DFT (r2SCAN) predicts that NbCuZn [P-6m2] (on the lattice of NbIrZn) has a DOS within ~0.2 eV of E_F of 0.636 states/eV per atom, an average Fermi velocity of 3.266 10⁵ m/s, a Drude ħω_p (rms average over x, y and z) of 4.307 eV, an intraband plasma energy for polarisation parallel to the c axis of 6.137 eV, a direction-averaged ρλ of 11.25 10⁻¹⁶ Ω m² and an ab-plane ρ × λ of 21.28 10⁻¹⁶ Ω m².

DFT (r2SCAN) gives trigonal ordered HfSe1.5Te0.5 [P3m1, #156] a DOS within ~0.2 eV of E_F of 0.133 states/eV per atom.

DFT-PBEsol gives beta-gallium oxide [C2/m, #12] (under uniaxial strain of -1.6% in the [100] direction) a strain energy per atom of 1.301 meV per atom and a uniaxial stress (tension positive) of -2.161 GPa.

DFT-PBEsol gives rhombohedral Sc3Ga2Al2N7 [R-3m, #166] a conduction-band effective mass of 0.33 m₀.